First-principles data

Crystal	Space group	System	Theory	Result
Ba<sub>2</sub>CuSi	R3m, No. 160	-	r2SCAN	volume 37.3 Å^3/atom
Ba<sub>3</sub>ClF<sub>5</sub>	R3m, No. 160	element: F, temperature: 800, vacancies: 0	PET-MAD corrected by r2SCAN, by classical dynamics	log₁₀ F tracer diffusivity (or upper bound) in the defect-free crystal at 800 K from MD with a DFT-corrected potential -5.46 cm²/s; log₁₀ of the 800 K F ionic conductivity σ (defect-free lattice, may be an upper limit) -0.41 log₁₀ of S/cm; activation energy of fluorine self-diffusion in the defect-free crystal from molecular dynamics with a DFT-corrected interatomic potential 0.34 eV